crystal; system; theory; remark; vibrational frequency in the harmonic approximation [cm-1]
(101)-oriented alpha-cristobalite SiO2 with 4.9 Q3 Si-OH surface sites per nm²; "band of the bend of OH bonded to Hf (mixed with the torsion of OH bonded to Si; Hf-O stretch of OH bonded to Hf; one mode per cell) at the reacting site after the step Hf-O-H* + HfCl4 → Hf-O-HfCl3* + HCl (earlier: HfCl4 binds at O-H and loses Cl as HCl, then H2O replaces the grafted group's Cl with OH, releasing HCl (three times)), 1.6 nm² per periodic cell"; PBEsol; "such values missed their lab check in r2SCAN+rVV10; the product may have lower forms"; 490